Simulation summary

Task: estimate the RPBE//rev-vdW-DF2 result for cyclo[CH(O)CHCHCH2CHCH]* → cyclo[CH(O)CHCHCHCHCH]* + H* on Ir(100) (remark: not checked against measurements).
Answer: reaction energy at infinite separation of the adsorbed species -0.18 eV